Computed values

1. fcc Pt: PBE+D3 μ_spin(Pt) 0.00 μB